Calculations on AcCuO3Rb (C2/m, No. 12) with r²SCAN shifted to the HSE06 gap yield a refractive index (589 nm, 3° from c) of 1.86, an index of refraction at 589 nm approximately perpendicular to the bc-plane of 2.02 and a n (E ∥ b, λ = 589 nm) of 2.84. Calculations on C3Eu2O9 (C2, No. 5) with r²SCAN shifted to the HSE06 gap yield a refractive index at 589 nm in a direction 22° from the a axis of 1.78, a n (E ∥ b, λ = 589 nm) of 1.80 and a refractive index (589 nm, 22° from c) of 1.80. With r²SCAN+rVV10 shifted to the HSE06 gap, we obtain for YScI6 (C2) a refractive index at 589 nm for light polarized nearly perpendicular to the ab plane of 2.22, a n (E ∥ b, λ = 589 nm) of 2.28 and a refractive index at 589 nm in a direction 3° from the a axis of 2.29. With r²SCAN+U+rVV10 shifted to the HSE06 gap, we obtain for CoO4Te (P2/m, No. 10) an index of refraction at 589 nm approximately perpendicular to the bc-plane of 1.88, a n (E ∥ b, λ = 589 nm) of 2.13 and a refractive index (589 nm, 4° from c) of 2.16.